michenerite (BiPdTe), r2SCAN structure by DFT-r2SCAN (remark: without dispersion, so weakly bound layers or chains may lie too far apart) => vF (Fermi-surface average) 5.23 ×10⁵ m/s
CaCdPd (space group No. 62), r2SCAN structure, axes b < a < c by DFT-r2SCAN => vF (Fermi-surface average) 7.18 ×10⁵ m/s
Ge3LaRh (space group No. 107), r2SCAN structure by DFT-PBEsol => vF (Fermi-surface average) 6.04 ×10⁵ m/s
Ir3Y (space group No. 166), r2SCAN structure by DFT-r2SCAN => vF (Fermi-surface average) 2.90 ×10⁵ m/s
Bi8INi8S (space group No. 75), r2SCAN structure by r2SCAN with spin–orbit coupling => vF (Fermi-surface average) 2.93 ×10⁵ m/s
YAuSi (space group P63/mmc), r2SCAN structure by r2SCAN with spin–orbit coupling => vF (Fermi-surface average) 5.33 ×10⁵ m/s
Pd5GaAs (space group P4/mmm), r2SCAN structure by DFT-PBEsol => vF (Fermi-surface average) 6.98 ×10⁵ m/s
Au2Sr3 (space group No. 148), r2SCAN structure by LAK => vF (Fermi-surface average) 3.83 ×10⁵ m/s
LiLuSn (space group No. 186), r2SCAN structure by LAK => vF (Fermi-surface average) 4.81 ×10⁵ m/s
Zr3Rh5 (space group Cmcm), r2SCAN structure, axes b < c < a by DFT-PBEsol => vF (Fermi-surface average) 3.72 ×10⁵ m/s
C15 CaPt2 (space group Fd-3m), r2SCAN structure by DFT-HSE06 => vF (Fermi-surface average) 6.40 ×10⁵ m/s
In5IrLa (space group No. 123), r2SCAN structure by DFT-r2SCAN => vF (Fermi-surface average) 8.27 ×10⁵ m/s
BC3Lu3 (space group No. 63), r2SCAN structure, axes a < b < c by DFT-PBEsol => vF (Fermi-surface average) 4.89 ×10⁵ m/s
Li2PdSb (space group No. 216), r2SCAN structure by DFT-r2SCAN => vF (Fermi-surface average) 8.65 ×10⁵ m/s
CuSi2Zr (space group No. 129), r2SCAN structure by r2SCAN with spin–orbit coupling => vF (Fermi-surface average) 5.81 ×10⁵ m/s
CsK2 (space group P63/mmc), r2SCAN structure by DFT-PBEsol => vF (Fermi-surface average) 5.31 ×10⁵ m/s